Simulation summary

Compound & Symmetry & System & Method & Result \\
\hline
Ni3Cu3Sn2 & Pm, no. 6 & -3% (001) biaxial strain & PET-OMat-S (machine-learned potential) & energy relative to the unstrained cell 14.12 meV/atom; mean in-plane stress, positive in tension -5.098 GPa \\
Ca2FeTaO6 & P4/mmm & on the lattice of Pb2FeTaO6 & DFT (PBEsol) & density of states within about 0.2 eV of the Fermi level 0.287 states/eV per atom; spin polarisation near the Fermi level -44.46 %; largest spin moment on one atom 3.230 μB \\